At the r2SCAN+rVV10 level, the band of the Si-H stretch of SiH bonded to C and two Si (one mode per cell) at the reacting site after the step SiH4(g) → SiH3* + H* (at the two atoms of one dimer (bare Si and bare C)) on bare Si(001)-2×1 (2.4 nm² cell) (remark: not checked against measurements; this method's intensities are noisy on Si and Ge, and weak ones by twofold or more; the structure has an imaginary mode, so may not be a minimum; the product may have lower forms) shows an IR intensity per cell with the field normal to the surface of 14 km/mol.